Simulation summary

1. LiSe2Ta (R3m): HSE calculated band gap 1.1 eV
2. As2Cd2CuSe6Tl (I-42m): HSE calculated band gap 1.7 eV
3. YAg3Te3 (R-3): G0W0 with spin-orbit coupling calculated band gap 1.7 eV
4. BiKMg2Se (Cmcm): HSE calculated band gap 1.9 eV